amorphous ZrO2 film on amorphous Al2O3, Zr atom (bonded to 7 O at 2.12 to 2.36 Å; 1.9 Å from the defect's centre; 2.6 Å into the amorphous ZrO2 from the interface) at an O vacancy (charge 0; 4.2 Å into the amorphous ZrO2 from the interface) in a stack by HSE06 ΔSCF (remark: atoms' shifts narrowly missed their lab check; one small model of the interface; includes a wider rearrangement of the stack) → change in the same atom's Zr 3d binding energy on introducing the defect -1.69 eV
o-Hf0.5Zr0.5O2(100) on a-SiO2, Zr atom (bonded to 6 O at 1.98 to 2.25 Å; 2.5 Å from the defect's centre; 6.5 Å into the orthorhombic Hf0.5Zr0.5O2 from the other interface) at an O vacancy (charge +2; 4.5 Å into the orthorhombic Hf0.5Zr0.5O2 from the interface) in a stack by r²SCAN ΔSCF on HSE06 geometries (remark: atoms' shifts narrowly missed their lab check; one small model of the interface; the alloy is an ordered stand-in; includes a wider rearrangement of the stack) → zirconium 3d binding-energy shift relative to the mean line inside defect-free orthorhombic Hf0.5Zr0.5O2 0.23 eV